First-principles data

amorphous InGaZnO4, O atom (bonded to 1 In and 2 Ga; 3.12 Å from the defect) at an O vacancy (charge 0; the missing O was bonded to 1 In, 1 Ga and 2 Zn; nearest metals Ga at 1.7 Å, Zn at 1.8 Å, Zn at 2.3 Å, In at 2.4 Å and Zn at 3.2 Å); r²SCAN (remark: such values missed their lab check; a learned potential made the glass); electric quadrupole coupling constant C_Q of the O-17 nucleus: 6.11 MHz; asymmetry parameter η of the electric field gradient tensor: 0.74